Computed values

When gaseous InCl2(NHtBu) (name: (tert-butylamido)dichloroindium) is calculated with ωB97M-V//ωB97X-D3(BJ), the N 2p AO contribution to the ionized MO (vertical ionization) is 75 %, the C 2p AO contribution to the ionized MO (vertical ionization) is 10 % and the hole-orbital RMS radius (vertical ionisation) is 1.6 Å.

We ran ωB97M-V//ωB97X-D3(BJ) on gaseous CF3CN (name: trifluoroacetonitrile) and found that its N 2p AO contribution to the ionized MO (vertical ionization) is 49 %, its C 2p AO contribution to the ionized MO (vertical ionization) is 39 %, its F 2p AO contribution to the ionized MO (vertical ionization) is 8 %, its proportion of the orbital vacated on vertical ionisation lying outside the occupied shells of the free atoms is 4 % and its hole-orbital RMS radius (vertical ionisation) is 1.2 Å.

We ran ωB97M-V//ωB97X-D3(BJ) on gaseous VO(NH2)3 (name: triamidooxovanadium) and found that its N 2p AO contribution to the ionized MO (vertical ionization) is 96 % and its hole-orbital RMS radius (vertical ionisation) is 2.0 Å.

We ran ωB97M-V//ωB97X-D3(BJ) on gaseous Mg(NEt2)(OH) (name: (diethylamido)(hydroxo)magnesium) and found that its N 2p AO contribution to the ionized MO (vertical ionization) is 76 %, its H 1s AO contribution to the ionized MO (vertical ionization) is 19 % and its hole-orbital RMS radius (vertical ionisation) is 1.5 Å.

When gaseous Sb(NH2)3 (name: triamidoantimony) is calculated with ωB97M-V//ωB97X-D3(BJ), the N 2p AO contribution to the ionized MO (vertical ionization) is 55 %, the Sb 5p AO contribution to the ionized MO (vertical ionization) is 26 %, the Sb 5s AO contribution to the ionized MO (vertical ionization) is 14 % and the hole-orbital RMS radius (vertical ionisation) is 1.9 Å.

When gaseous InCl2(NMe2) (name: dichloro(dimethylamido)indium) is calculated with ωB97M-V//ωB97X-D3(BJ), the N 2p AO contribution to the ionized MO (vertical ionization) is 72 %, the H 1s AO contribution to the ionized MO (vertical ionization) is 18 % and the hole-orbital RMS radius (vertical ionisation) is 1.5 Å.

When gaseous Zr(NH2)4 (name: tetraamidozirconium) is calculated with ωB97M-V//ωB97X-D3(BJ), the N 2p AO contribution to the ionized MO (vertical ionization) is 95 % and the hole-orbital RMS radius (vertical ionisation) is 2.0 Å.

When gaseous SbCl2(NHMe) (name: dichloro(methylamido)antimony) is calculated with ωB97M-V//ωB97X-D3(BJ), the N 2p AO contribution to the ionized MO (vertical ionization) is 73 %, the H 1s AO contribution to the ionized MO (vertical ionization) is 10 %, the Cl 3p AO contribution to the ionized MO (vertical ionization) is 7 % and the hole-orbital RMS radius (vertical ionisation) is 1.6 Å.